## amorphous indium-gallium oxide (2:1 In:Ga), In atom (bonded to 6 O; 3.87 Å from the defect) at an O vacancy holding one H (charge -1; as H on metal; the missing O was bonded to 2 In and 2 Ga; nearest metals In at 1.6 Å, In at 2.0 Å, Ga at 2.2 Å, Ga at 3.0 Å and Ga at 3.3 Å)
HSE06 on r2SCAN geometries results
remark: such values missed their lab check, which had only other elements; a learned potential made the glass; it may ionize in a larger cell; metals trap two of the electrons, and in HSE06 such forms are almost never as stable as charge +1; includes a lasting rearrangement of the glass
C_Q(¹¹⁵In): 230 MHz